Relaxed structures from a DFT study of the reaction SiH2Cl* → SiHCl* + H* (decomposition of an adsorbed fragment; the group's H moves to a surface Si atom that is three or more bonds from its site, and its Si atom bonds to a surface Ge atom that is two bonds from its site) at the two atoms of one dimer (Si-SiH2Cl and Si-Cl) on otherwise clean Si(001)-2×1, with one Ge atom in the nearest like top site that isn't bonded to the site

They can include metastable forms and reference structures, such as a clean host or a free molecule. Learned potentials proposed many of the starting structures, and made any amorphous part.

A slab (Cl2GeH34Si112), relaxed in r2SCAN+rVV10 with the first 64 atoms held:
149
Lattice="15.3748 0 0 0 15.3748 0 0 0 25" pbc="T T F"
H 1.922 0.789 6
H 5.766 0.789 6
H 9.609 0.789 6
H 13.453 0.789 6
H 1.922 3.055 6
H 5.766 3.055 6
H 9.609 3.055 6
H 13.453 3.055 6
H 1.922 4.633 6
H 5.766 4.633 6
H 9.609 4.633 6
H 13.453 4.633 6
H 1.922 6.899 6
H 5.766 6.899 6
H 9.609 6.899 6
H 13.453 6.899 6
H 1.922 8.476 6
H 5.766 8.476 6
H 9.609 8.476 6
H 13.453 8.476 6
H 1.922 10.742 6
H 5.766 10.742 6
H 9.609 10.742 6
H 13.453 10.742 6
H 1.922 12.32 6
H 5.766 12.32 6
H 9.609 12.32 6
H 13.453 12.32 6
H 1.922 14.586 6
H 5.766 14.586 6
H 9.609 14.586 6
H 13.453 14.586 6
Si 1.922 1.922 6.968
Si 5.766 1.922 6.968
Si 9.609 1.922 6.968
Si 13.453 1.922 6.968
Si 1.922 5.766 6.968
Si 5.766 5.766 6.968
Si 9.609 5.766 6.968
Si 13.453 5.766 6.968
Si 1.922 9.609 6.968
Si 5.766 9.609 6.968
Si 9.609 9.609 6.968
Si 13.453 9.609 6.968
Si 1.922 13.453 6.968
Si 5.766 13.453 6.968
Si 9.609 13.453 6.968
Si 13.453 13.453 6.968
Si 0 1.922 8.327
Si 3.844 1.922 8.327
Si 7.687 1.922 8.327
Si 11.531 1.922 8.327
Si 0 5.766 8.327
Si 3.844 5.766 8.327
Si 7.687 5.766 8.327
Si 11.531 5.766 8.327
Si 0 9.609 8.327
Si 3.844 9.609 8.327
Si 7.687 9.609 8.327
Si 11.531 9.609 8.327
Si 0 13.453 8.327
Si 3.844 13.453 8.327
Si 7.687 13.453 8.327
Si 11.531 13.453 8.327
Si 3.907 0.002 9.689
Si 7.671 0.002 9.697
Si 11.568 0.007 9.705
Si 15.348 0 9.69
Si 3.859 3.837 9.678
Si 7.633 3.842 9.677
Si 11.571 3.83 9.666
Si 15.324 3.84 9.675
Si 3.898 7.696 9.673
Si 7.664 7.691 9.676
Si 11.605 7.699 9.666
Si 15.366 7.691 9.68
Si 3.868 11.528 9.695
Si 7.629 11.526 9.697
Si 11.527 11.524 9.701
Si 15.308 11.533 9.68
Si 1.947 0.003 10.942
Si 1.897 3.846 10.941
Si 9.608 3.809 10.906
Si 1.954 7.693 10.943
Si 9.647 7.712 10.901
Si 1.888 11.536 10.938
Si 9.613 0.019 11
Si 9.565 11.5 10.997
Si 5.737 3.831 11.123
Si 13.444 3.829 11.125
Si 5.777 7.708 11.121
Si 13.488 7.695 11.124
Si 13.418 11.538 11.136
Si 5.796 0.002 11.158
Si 13.466 0.004 11.153
Si 5.747 11.52 11.167
Si 9.701 5.763 12.122
Si 1.916 1.925 12.269
Si 9.593 1.959 12.334
Si 1.94 5.769 12.267
Si 1.91 9.617 12.267
Si 9.542 9.556 12.331
Si 9.592 13.444 12.3
Si 1.915 13.456 12.268
Si 5.741 5.771 12.477
Si 13.5 5.762 12.501
Si 13.457 9.614 12.535
Si 5.759 1.933 12.571
Si 13.438 1.925 12.565
Si 5.771 9.594 12.592
Si 5.76 13.451 12.568
Si 13.444 13.451 12.56
Si 7.86 5.783 13.489
Si 11.461 5.75 13.68
Si 3.726 1.818 13.807
Si 11.402 1.886 13.825
Si 0.101 2.036 13.805
Si 0.12 5.654 13.789
Si 3.755 5.88 13.804
Si 3.721 9.507 13.803
Si 11.424 9.559 13.78
Si 0.096 9.729 13.803
Si 0.101 13.349 13.806
Si 7.781 13.338 13.838
Si 11.416 13.55 13.828
Si 3.726 13.564 13.81
Si 7.76 2.013 13.89
Si 7.777 9.597 13.923
Si 0.984 0.006 14.539
Si 2.86 3.855 14.54
Si 0.973 7.693 14.518
Si 2.841 11.535 14.544
Si 10.488 11.542 14.57
Si 8.691 15.357 14.591
Si 10.776 7.61 14.936
Si 10.894 3.883 14.968
Ge 8.458 4.059 15.047
Si 8.374 7.508 14.985
Si 10.91 0.022 15.226
Si 3.187 7.693 15.247
Si 3.207 0.004 15.269
Si 0.633 3.851 15.264
Si 0.616 11.537 15.27
Si 8.283 11.502 15.269
H 11.441 3.962 16.353
Si 7.823 5.821 16.627
Cl 11.562 7.553 16.866
Cl 5.779 5.748 16.951
H 8.451 5.842 17.975

A slab (Cl2GeH34Si112), relaxed in r2SCAN+rVV10 with the first 64 atoms held:
149
Lattice="15.3748 0 0 0 15.3748 0 0 0 25" pbc="T T F"
H 1.922 0.789 6
H 5.766 0.789 6
H 9.609 0.789 6
H 13.453 0.789 6
H 1.922 3.055 6
H 5.766 3.055 6
H 9.609 3.055 6
H 13.453 3.055 6
H 1.922 4.633 6
H 5.766 4.633 6
H 9.609 4.633 6
H 13.453 4.633 6
H 1.922 6.899 6
H 5.766 6.899 6
H 9.609 6.899 6
H 13.453 6.899 6
H 1.922 8.476 6
H 5.766 8.476 6
H 9.609 8.476 6
H 13.453 8.476 6
H 1.922 10.742 6
H 5.766 10.742 6
H 9.609 10.742 6
H 13.453 10.742 6
H 1.922 12.32 6
H 5.766 12.32 6
H 9.609 12.32 6
H 13.453 12.32 6
H 1.922 14.586 6
H 5.766 14.586 6
H 9.609 14.586 6
H 13.453 14.586 6
Si 1.922 1.922 6.968
Si 5.766 1.922 6.968
Si 9.609 1.922 6.968
Si 13.453 1.922 6.968
Si 1.922 5.766 6.968
Si 5.766 5.766 6.968
Si 9.609 5.766 6.968
Si 13.453 5.766 6.968
Si 1.922 9.609 6.968
Si 5.766 9.609 6.968
Si 9.609 9.609 6.968
Si 13.453 9.609 6.968
Si 1.922 13.453 6.968
Si 5.766 13.453 6.968
Si 9.609 13.453 6.968
Si 13.453 13.453 6.968
Si 0 1.922 8.327
Si 3.844 1.922 8.327
Si 7.687 1.922 8.327
Si 11.531 1.922 8.327
Si 0 5.766 8.327
Si 3.844 5.766 8.327
Si 7.687 5.766 8.327
Si 11.531 5.766 8.327
Si 0 9.609 8.327
Si 3.844 9.609 8.327
Si 7.687 9.609 8.327
Si 11.531 9.609 8.327
Si 0 13.453 8.327
Si 3.844 13.453 8.327
Si 7.687 13.453 8.327
Si 11.531 13.453 8.327
Si 7.673 0 9.7
Si 15.346 -0.001 9.691
Si 3.868 3.847 9.695
Si 7.628 3.848 9.695
Si 15.311 3.843 9.68
Si 11.53 3.851 9.701
Si 3.897 7.68 9.669
Si 7.666 7.683 9.677
Si 11.603 7.675 9.67
Si 15.364 7.685 9.681
Si 3.857 11.538 9.676
Si 7.635 11.532 9.676
Si 11.573 11.544 9.666
Si 15.323 11.535 9.676
Si 3.906 15.372 9.687
Si 11.566 15.368 9.708
Si 1.946 0 10.939
Si 1.89 3.843 10.94
Si 1.955 7.685 10.941
Si 9.645 7.657 10.912
Si 1.897 11.532 10.941
Si 9.61 11.563 10.904
Si 9.566 3.871 10.991
Si 9.614 15.365 11.011
Si 13.423 3.838 11.136
Si 5.774 7.665 11.114
Si 13.487 7.683 11.128
Si 5.735 11.546 11.116
Si 13.444 11.544 11.129
Si 5.747 3.852 11.166
Si 5.794 15.372 11.153
Si 13.464 15.367 11.156
Si 9.71 9.612 12.128
Si 1.916 1.921 12.267
Si 9.586 1.943 12.317
Si 1.914 5.764 12.268
Si 9.534 5.803 12.332
Si 1.943 9.608 12.267
Si 9.594 13.415 12.331
Si 1.914 13.454 12.267
Si 13.463 5.763 12.535
Si 5.74 9.605 12.462
Si 13.499 9.613 12.512
Si 5.763 1.918 12.563
Si 13.447 1.923 12.556
Si 5.773 5.781 12.583
Si 5.758 13.441 12.564
Si 13.433 13.445 12.571
Si 7.856 9.603 13.478
Si 11.458 9.618 13.697
Si 3.729 1.815 13.805
Si 11.429 1.832 13.834
Si 0.103 2.025 13.805
Si 7.77 2.026 13.849
Si 0.104 5.655 13.808
Si 11.426 5.797 13.773
Si 3.728 5.875 13.801
Si 3.763 9.501 13.801
Si 0.127 9.716 13.793
Si 0.1 13.339 13.805
Si 11.393 13.475 13.831
Si 3.726 13.563 13.802
Si 7.766 5.773 13.918
Si 7.754 13.333 13.886
Si 2.846 3.846 14.54
Si 0.995 7.685 14.538
Si 2.863 11.525 14.533
Si 0.985 15.369 14.54
Si 8.677 0 14.575
Si 10.496 3.825 14.595
Si 10.77 7.746 14.937
Si 8.373 7.855 14.964
Si 8.446 11.314 14.988
Si 10.839 11.483 14.98
Si 10.896 15.35 15.214
Si 3.209 0 15.266
Si 0.622 3.839 15.265
Si 3.222 7.689 15.26
Si 0.64 11.524 15.26
Ge 8.222 3.867 15.429
H 6.123 9.616 16.247
Si 7.606 9.595 16.428
H 11.367 11.412 16.373
Cl 11.554 7.784 16.863
Cl 7.984 9.589 18.455
